* Cu2O(100) with 5.6 bridging OH per nm² (a model of copper's native oxide), reaction Ru(C6H6)(chd) → C12H13Ru* + H* (by C-H scission, and then H2O leaves to the gas, taking the surface's OH with it; Ru(C6H6)(chd) = (benzene)(1,3-cyclohexadiene)ruthenium), 1.43 nm² cell: rev-vdW-DF2//r2SCAN+rVV10 (remark: r2SCAN+rVV10 missed its lab check on barriers; a lower path may exist) energy barrier with respect to the adsorbed state 1.51 eV, apparent barrier (transition state vs. separated reactants) 0.77 eV
* a-SiO2 with Si-CH3 species at an areal density of 4.1 nm⁻², etch step (*O)2Si(CH3)2 + H2O(g) → (*O)Si(CH3)2(OH) + *OH (H2O breaking the Si-O back bond), at the silicon atom that originally has 1.64 and 1.65 Å Si-O bonds and 1.84 and 1.85 Å Si-C bonds, losing the 1.64 Å bond, 1.45 nm² per cell: HSE06-D3(BJ)//r2SCAN+rVV10 (remark: r2SCAN+rVV10 missed its lab check on barriers; a higher saddle may lie on the way; may include the release of crowding strain; one patch of a glass that a learned potential made; one site of one small amorphous model) reaction barrier measured from the adsorbed initial state 1.61 eV, E(TS) − E(separated reactants) 1.20 eV, Ea (reverse) 1.50 eV
* clean Si(001)-(2×1) with rebonded SB steps, reaction AsH3(g) → AsH2* + H* (dissociative adsorption) at the two atoms of the upper terrace's last dimer (bare Si and bare Si), surface cell area 4.73 nm²: rev-vdW-DF2//r2SCAN+rVV10 (remark: r2SCAN+rVV10 missed its lab check on barriers; the steps were kept buckled, though a level form with spins is lower in some methods) activation energy with respect to the adsorbed reactant 0.52 eV, apparent activation energy (TS relative to the separated reactants) -0.17 eV, energy barrier of the reverse step 1.99 eV
* monoclinic HfO2(-111) with hydroxyl coverages of 2.3 OH/nm² (terminal) and 2.3 OH/nm² (bridging), reaction O-H* + HfCp(NMe2)3 → O-Hf(C5H5)(NMe2)2* + HNMe2 (first ligand exchange), surface cell area 1.31 nm²: RPBE//r2SCAN+rVV10 (remark: r2SCAN+rVV10 missed its lab check on barriers; a barrierless path may exist; a higher saddle may lie on the way; a lower path may exist) activation energy with respect to the adsorbed reactant 0.07 eV, apparent activation energy (TS relative to the separated reactants) 2.47 eV
* hydroxylated Y2O3 (bixbyite) (111), 3.1 bridging OH/nm^2, reaction OH* + EtSH → SEt* + H2O (surface group's replacement), surface cell area 1.94 nm²: r2SCAN+rVV10 (remark: not checked against measurements; the product isn't quite the equation's; the saddle may be that of another motion) activation energy with respect to the adsorbed reactant 0.12 eV, apparent activation energy (TS relative to the separated reactants) -0.72 eV, energy barrier of the reverse surface reaction, from adsorbed products 0.14 eV, Ea,overall incl. desorption (largest energy increase from any state to a later one) 0.61 eV
* clean 2×2-reconstructed AlN(0001) with aluminum adatoms, reaction H2(g) → H* + H* (dissociative adsorption; H goes to the Al rest atom and H to the Al adatom) at an adatom and the nearest rest atom (bare Al and bare Al), 1.00 nm² surface cell: RPBE//r2SCAN+rVV10 (remark: r2SCAN+rVV10 missed its lab check on barriers) ΔE‡ relative to the adsorbed reactants 0.10 eV, ΔE‡ relative to separated reactants 0.08 eV, Ea (reverse) 1.16 eV
* uncovered (0001) surface of beta-phase Si3N4, etch step CH2F2(g) → CH2F (on 1 N) + F (on 1 Si) (CH2F2 breaking its C-F bond), 1.50 nm² supercell: rev-vdW-DF2//r2SCAN+rVV10 (remark: not checked against measurements; the surface is metastable, as it has a lower form) reaction barrier measured from the adsorbed initial state 0.21 eV, E(TS) − E(separated reactants) -0.72 eV, Ea (reverse) 2.49 eV
* NiAl(110) with 4.3 F per nm² on its terrace, etch step *NiF + *F → NiF2(g) (the Ni is an adatom, and takes F from the terrace), 0.92 nm² cell: r2SCAN+rVV10 (remark: not checked against measurements; a higher saddle may lie on the way) energy barrier 0.11 eV, transition-state energy relative to the adsorbed products 0.21 eV